Relaxed structures from a DFT study of CH3CH adsorbed on Al-terminated Ni2Al3(10-11)

They can include metastable forms and reference structures, such as a clean host or a free molecule. Learned potentials proposed many of the starting structures, and made any amorphous part.

A slab (Al60C2H4Ni30), relaxed in rev-vdW-DF2 with the first 50 atoms held:
96
Lattice="11.7163 0 0 -5.5533 10.3166 0 0 0 25" pbc="T T F"
Al 5.361 1.13 6
Al 1.908 3.193 6
Al -1.546 5.256 6
Al 6.716 7.32 6
Al 3.262 9.383 6
Al 2.685 0.572 6.107
Al 8.154 1.882 6.054
Al -0.769 2.635 6.107
Al 4.7 3.946 6.054
Al 7.493 4.698 6.107
Al 1.246 6.009 6.054
Al 4.039 6.762 6.107
Al -2.208 8.072 6.054
Al 0.585 8.825 6.107
Al 6.055 10.136 6.054
Ni 9.837 0.777 7.418
Ni 6.383 2.841 7.418
Ni 2.929 4.904 7.418
Ni -0.524 6.967 7.418
Ni -3.978 9.031 7.418
Ni 7.162 0.221 7.528
Ni 3.708 2.284 7.528
Ni 0.254 4.348 7.528
Ni -3.2 6.411 7.528
Ni 5.063 8.474 7.528
Al 2.598 0.427 8.839
Al -0.856 2.49 8.839
Al 7.407 4.553 8.839
Al 3.953 6.617 8.839
Al 0.499 8.68 8.839
Al 5.391 1.179 8.892
Al 8.184 1.932 8.946
Al 1.937 3.243 8.892
Al 4.73 3.995 8.946
Al -1.517 5.306 8.892
Al 1.276 6.059 8.946
Al 6.746 7.369 8.892
Al -2.178 8.122 8.946
Al 3.292 9.433 8.892
Al 6.085 10.185 8.946
Ni 7.074 0.074 10.257
Ni 3.62 2.138 10.257
Ni 0.166 4.201 10.257
Ni -3.287 6.264 10.257
Ni 4.975 8.328 10.257
Ni 0.945 1.582 10.366
Ni 9.207 3.645 10.366
Ni 5.753 5.708 10.366
Ni 2.299 7.771 10.366
Ni -1.155 9.835 10.366
Al 8.114 1.802 11.646
Al 4.635 3.865 11.65
Al 1.206 5.916 11.64
Al -2.265 7.994 11.624
Al 5.991 10.047 11.629
Al 2.607 0.433 11.682
Al 7.426 4.565 11.719
Al -1.498 5.367 11.74
Al 3.967 6.631 11.726
Al 0.516 8.71 11.691
Al 5.418 1.225 11.767
Al -0.823 2.558 11.777
Al 6.765 7.399 11.767
Al 3.309 9.472 11.766
Al 1.948 3.26 11.851
Ni 0.835 1.384 13.125
Ni 5.651 5.508 13.209
Ni -0.477 7.094 13.199
Ni 2.193 7.597 13.185
Ni -3.929 9.089 13.243
Ni -1.271 9.651 13.183
Ni 9.881 0.846 13.261
Ni 6.425 2.925 13.271
Ni 9.117 3.438 13.26
Ni 2.955 4.975 13.308
Al 2.702 0.643 14.399
Al 7.97 1.581 14.419
Al 4.508 3.655 14.428
Al -1.488 5.225 14.415
Al 1.07 5.796 14.405
Al -2.379 7.758 14.387
Al 0.632 8.909 14.442
Al 5.929 9.891 14.408
Al 5.325 1.113 14.471
Al 7.561 4.771 14.473
Al 4.059 6.789 14.485
Al 6.684 7.302 14.47
Al 3.281 9.343 14.461
Al -0.788 2.538 14.658
Al 1.832 3.16 14.673
C 0.498 2.799 16.176
H 0.752 1.774 16.523
H 0.054 4.758 17.04
C 0.288 3.727 17.363
H -0.546 3.402 18.009
H 1.187 3.791 18.002

A slab (Al60C2H4Ni30), relaxed in rev-vdW-DF2 with the first 50 atoms held:
96
Lattice="11.7163 0 0 -5.5533 10.3166 0 0 0 25" pbc="T T F"
Al 5.361 1.13 6
Al 1.908 3.193 6
Al -1.546 5.256 6
Al 6.716 7.32 6
Al 3.262 9.383 6
Al 2.685 0.572 6.107
Al 8.154 1.882 6.054
Al -0.769 2.635 6.107
Al 4.7 3.946 6.054
Al 7.493 4.698 6.107
Al 1.246 6.009 6.054
Al 4.039 6.762 6.107
Al -2.208 8.072 6.054
Al 0.585 8.825 6.107
Al 6.055 10.136 6.054
Ni 9.837 0.777 7.418
Ni 6.383 2.841 7.418
Ni 2.929 4.904 7.418
Ni -0.524 6.967 7.418
Ni -3.978 9.031 7.418
Ni 7.162 0.221 7.528
Ni 3.708 2.284 7.528
Ni 0.254 4.348 7.528
Ni -3.2 6.411 7.528
Ni 5.063 8.474 7.528
Al 2.598 0.427 8.839
Al -0.856 2.49 8.839
Al 7.407 4.553 8.839
Al 3.953 6.617 8.839
Al 0.499 8.68 8.839
Al 5.391 1.179 8.892
Al 8.184 1.932 8.946
Al 1.937 3.243 8.892
Al 4.73 3.995 8.946
Al -1.517 5.306 8.892
Al 1.276 6.059 8.946
Al 6.746 7.369 8.892
Al -2.178 8.122 8.946
Al 3.292 9.433 8.892
Al 6.085 10.185 8.946
Ni 7.074 0.074 10.257
Ni 3.62 2.138 10.257
Ni 0.166 4.201 10.257
Ni -3.287 6.264 10.257
Ni 4.975 8.328 10.257
Ni 0.945 1.582 10.366
Ni 9.207 3.645 10.366
Ni 5.753 5.708 10.366
Ni 2.299 7.771 10.366
Ni -1.155 9.835 10.366
Al 8.118 1.808 11.638
Al 4.67 3.865 11.638
Al -2.265 8.007 11.645
Al 2.611 0.436 11.706
Al 1.988 3.288 11.722
Al 7.426 4.559 11.716
Al 1.188 5.923 11.656
Al 3.986 6.66 11.732
Al 0.499 8.692 11.7
Al 3.3 9.491 11.722
Al 5.988 10.027 11.708
Al 5.421 1.216 11.782
Al -0.828 2.565 11.78
Al -1.51 5.363 11.772
Al 6.784 7.407 11.774
Ni 0.844 1.433 13.112
Ni 9.902 0.834 13.171
Ni 2.974 4.985 13.232
Ni 5.645 5.527 13.214
Ni 2.205 7.591 13.183
Ni -1.269 9.637 13.235
Ni 6.447 2.929 13.291
Ni 9.105 3.43 13.289
Ni -0.48 7.066 13.277
Ni -3.967 9.153 13.319
Al 2.716 0.698 14.43
Al 7.994 1.495 14.371
Al 1.793 3.232 14.373
Al 4.497 3.643 14.397
Al 7.591 4.888 14.429
Al -2.464 7.694 14.38
Al 0.708 8.95 14.42
Al 3.449 9.292 14.373
Al 5.346 1.117 14.491
Al -1.436 5.153 14.464
Al 1.129 5.815 14.464
Al 4.012 6.715 14.536
Al 6.535 7.446 14.464
Al -0.817 2.471 14.744
Al 6.029 10.192 14.785
C -0.429 1.204 16.295
H 0.541 1.489 16.747
H 9.265 0.666 16.944
C 10.244 0.957 17.376
H 10.062 1.851 17.997
H 10.535 0.141 18.061

A slab (Al60C2H4Ni30), relaxed in rev-vdW-DF2 with the first 50 atoms held:
96
Lattice="11.7163 0 0 -5.5533 10.3166 0 0 0 25" pbc="T T F"
Al 5.361 1.13 6
Al 1.908 3.193 6
Al -1.546 5.256 6
Al 6.716 7.32 6
Al 3.262 9.383 6
Al 2.685 0.572 6.107
Al 8.154 1.882 6.054
Al -0.769 2.635 6.107
Al 4.7 3.946 6.054
Al 7.493 4.698 6.107
Al 1.246 6.009 6.054
Al 4.039 6.762 6.107
Al -2.208 8.072 6.054
Al 0.585 8.825 6.107
Al 6.055 10.136 6.054
Ni 9.837 0.777 7.418
Ni 6.383 2.841 7.418
Ni 2.929 4.904 7.418
Ni -0.524 6.967 7.418
Ni -3.978 9.031 7.418
Ni 7.162 0.221 7.528
Ni 3.708 2.284 7.528
Ni 0.254 4.348 7.528
Ni -3.2 6.411 7.528
Ni 5.063 8.474 7.528
Al 2.598 0.427 8.839
Al -0.856 2.49 8.839
Al 7.407 4.553 8.839
Al 3.953 6.617 8.839
Al 0.499 8.68 8.839
Al 5.391 1.179 8.892
Al 8.184 1.932 8.946
Al 1.937 3.243 8.892
Al 4.73 3.995 8.946
Al -1.517 5.306 8.892
Al 1.276 6.059 8.946
Al 6.746 7.369 8.892
Al -2.178 8.122 8.946
Al 3.292 9.433 8.892
Al 6.085 10.185 8.946
Ni 7.074 0.074 10.257
Ni 3.62 2.138 10.257
Ni 0.166 4.201 10.257
Ni -3.287 6.264 10.257
Ni 4.975 8.328 10.257
Ni 0.945 1.582 10.366
Ni 9.207 3.645 10.366
Ni 5.753 5.708 10.366
Ni 2.299 7.771 10.366
Ni -1.155 9.835 10.366
Al 8.113 1.802 11.647
Al 1.206 5.915 11.642
Al -2.264 7.993 11.624
Al 5.991 10.048 11.625
Al 2.604 0.428 11.676
Al 4.631 3.866 11.65
Al 7.424 4.566 11.718
Al -1.498 5.365 11.743
Al 3.967 6.63 11.725
Al 0.517 8.711 11.694
Al 5.416 1.227 11.766
Al -0.824 2.556 11.775
Al 6.766 7.4 11.767
Al 3.31 9.472 11.768
Al 1.944 3.258 11.858
Ni 0.832 1.379 13.128
Ni 9.115 3.443 13.25
Ni 5.651 5.509 13.209
Ni -0.476 7.094 13.2
Ni 2.192 7.595 13.187
Ni -3.928 9.09 13.239
Ni -1.269 9.655 13.184
Ni 9.881 0.847 13.27
Ni 6.421 2.927 13.273
Ni 2.954 4.974 13.307
Al 2.707 0.653 14.384
Al 7.974 1.593 14.421
Al 4.504 3.656 14.43
Al -1.494 5.23 14.422
Al 1.069 5.792 14.41
Al -2.379 7.764 14.386
Al 0.629 8.905 14.445
Al 5.921 9.873 14.395
Al 5.336 1.111 14.469
Al 7.561 4.769 14.474
Al 4.06 6.79 14.483
Al 6.689 7.3 14.47
Al 3.272 9.345 14.465
Al -0.791 2.55 14.646
Al 1.83 3.159 14.693
C 0.456 2.882 16.188
H 0.91 0.781 16.68
H 0.226 3.821 16.716
C 0.694 1.746 17.185
H -0.182 1.571 17.834
H 1.555 1.941 17.848

A slab (Al60C2H4Ni30), relaxed in rev-vdW-DF2 with the first 50 atoms held:
96
Lattice="11.7163 0 0 -5.5533 10.3166 0 0 0 25" pbc="T T F"
Al 5.361 1.13 6
Al 1.908 3.193 6
Al -1.546 5.256 6
Al 6.716 7.32 6
Al 3.262 9.383 6
Al 2.685 0.572 6.107
Al 8.154 1.882 6.054
Al -0.769 2.635 6.107
Al 4.7 3.946 6.054
Al 7.493 4.698 6.107
Al 1.246 6.009 6.054
Al 4.039 6.762 6.107
Al -2.208 8.072 6.054
Al 0.585 8.825 6.107
Al 6.055 10.136 6.054
Ni 9.837 0.777 7.418
Ni 6.383 2.841 7.418
Ni 2.929 4.904 7.418
Ni -0.524 6.967 7.418
Ni -3.978 9.031 7.418
Ni 7.162 0.221 7.528
Ni 3.708 2.284 7.528
Ni 0.254 4.348 7.528
Ni -3.2 6.411 7.528
Ni 5.063 8.474 7.528
Al 2.598 0.427 8.839
Al -0.856 2.49 8.839
Al 7.407 4.553 8.839
Al 3.953 6.617 8.839
Al 0.499 8.68 8.839
Al 5.391 1.179 8.892
Al 8.184 1.932 8.946
Al 1.937 3.243 8.892
Al 4.73 3.995 8.946
Al -1.517 5.306 8.892
Al 1.276 6.059 8.946
Al 6.746 7.369 8.892
Al -2.178 8.122 8.946
Al 3.292 9.433 8.892
Al 6.085 10.185 8.946
Ni 7.074 0.074 10.257
Ni 3.62 2.138 10.257
Ni 0.166 4.201 10.257
Ni -3.287 6.264 10.257
Ni 4.975 8.328 10.257
Ni 0.945 1.582 10.366
Ni 9.207 3.645 10.366
Ni 5.753 5.708 10.366
Ni 2.299 7.771 10.366
Ni -1.155 9.835 10.366
Al 4.643 3.882 11.637
Al 1.198 5.94 11.639
Al 6.024 10.054 11.646
Al 2.598 0.437 11.702
Al 5.405 1.247 11.721
Al 8.106 1.787 11.658
Al -0.844 2.496 11.701
Al 7.427 4.601 11.731
Al -1.47 5.342 11.722
Al 3.949 6.634 11.713
Al -2.272 7.962 11.71
Al 1.956 3.286 11.783
Al 6.76 7.419 11.777
Al 0.551 8.741 11.78
Al 3.339 9.464 11.773
Ni -1.236 9.675 13.116
Ni 0.823 1.387 13.235
Ni 6.438 2.916 13.236
Ni 9.097 3.479 13.175
Ni 5.642 5.522 13.216
Ni -0.504 7.051 13.168
Ni 9.901 0.86 13.278
Ni 2.978 5.002 13.29
Ni 2.163 7.583 13.275
Ni -3.874 9.101 13.33
Al 2.794 0.68 14.414
Al 5.479 1.029 14.367
Al -0.723 2.793 14.425
Al 4.522 3.603 14.389
Al -1.701 5.369 14.376
Al 0.992 5.7 14.378
Al 4.159 6.941 14.424
Al 5.838 9.727 14.382
Al 8.054 1.706 14.474
Al 1.895 3.181 14.494
Al 7.471 4.659 14.532
Al 6.906 7.22 14.466
Al 3.104 9.437 14.462
Al -2.15 8.062 14.781
Al 0.462 8.679 14.761
C -0.831 8.339 16.303
H -0.61 7.349 16.747
H 4.284 0.064 16.965
C -1.043 9.383 17.391
H -0.152 9.512 18.031
H -1.886 9.128 18.056

A slab (Al60C2H4Ni30), relaxed in rev-vdW-DF2 with the first 50 atoms held:
96
Lattice="11.7163 0 0 -5.5533 10.3166 0 0 0 25" pbc="T T F"
Al 5.361 1.13 6
Al 1.908 3.193 6
Al -1.546 5.256 6
Al 6.716 7.32 6
Al 3.262 9.383 6
Al 2.685 0.572 6.107
Al 8.154 1.882 6.054
Al -0.769 2.635 6.107
Al 4.7 3.946 6.054
Al 7.493 4.698 6.107
Al 1.246 6.009 6.054
Al 4.039 6.762 6.107
Al -2.208 8.072 6.054
Al 0.585 8.825 6.107
Al 6.055 10.136 6.054
Ni 9.837 0.777 7.418
Ni 6.383 2.841 7.418
Ni 2.929 4.904 7.418
Ni -0.524 6.967 7.418
Ni -3.978 9.031 7.418
Ni 7.162 0.221 7.528
Ni 3.708 2.284 7.528
Ni 0.254 4.348 7.528
Ni -3.2 6.411 7.528
Ni 5.063 8.474 7.528
Al 2.598 0.427 8.839
Al -0.856 2.49 8.839
Al 7.407 4.553 8.839
Al 3.953 6.617 8.839
Al 0.499 8.68 8.839
Al 5.391 1.179 8.892
Al 8.184 1.932 8.946
Al 1.937 3.243 8.892
Al 4.73 3.995 8.946
Al -1.517 5.306 8.892
Al 1.276 6.059 8.946
Al 6.746 7.369 8.892
Al -2.178 8.122 8.946
Al 3.292 9.433 8.892
Al 6.085 10.185 8.946
Ni 7.074 0.074 10.257
Ni 3.62 2.138 10.257
Ni 0.166 4.201 10.257
Ni -3.287 6.264 10.257
Ni 4.975 8.328 10.257
Ni 0.945 1.582 10.366
Ni 9.207 3.645 10.366
Ni 5.753 5.708 10.366
Ni 2.299 7.771 10.366
Ni -1.155 9.835 10.366
Al 8.11 1.807 11.642
Al 5.995 10.065 11.639
Al 2.618 0.474 11.73
Al 5.424 1.218 11.742
Al -0.846 2.518 11.731
Al 1.956 3.306 11.736
Al 4.649 3.853 11.653
Al -1.454 5.358 11.71
Al 1.207 5.932 11.666
Al 3.952 6.634 11.704
Al 6.761 7.425 11.738
Al -2.267 7.977 11.673
Al 0.512 8.683 11.71
Al 7.452 4.61 11.765
Al 3.309 9.473 11.789
Ni 5.654 5.542 13.134
Ni -1.247 9.691 13.132
Ni 0.827 1.401 13.203
Ni 6.401 2.902 13.233
Ni 9.083 3.455 13.249
Ni -3.926 9.101 13.231
Ni 9.895 0.867 13.314
Ni 2.973 4.991 13.259
Ni -0.484 7.051 13.3
Ni 2.179 7.564 13.273
Al -1.947 5.471 14.3
Al 5.236 1.176 14.44
Al 7.933 1.564 14.412
Al 2.065 3.08 14.391
Al 4.153 6.84 14.448
Al 6.902 7.182 14.405
Al 5.896 9.785 14.405
Al 2.652 0.526 14.548
Al -0.695 2.794 14.464
Al 4.601 3.819 14.49
Al 1.009 5.636 14.452
Al -2.251 8.049 14.548
Al 0.62 8.951 14.459
Al 3.259 9.35 14.505
Al 7.363 4.574 14.625
C 0.376 4.07 15.702
H 1.262 3.537 16.172
H -1.296 5.119 16.712
C -0.374 4.565 16.971
H -0.687 3.729 17.618
H 0.24 5.25 17.579
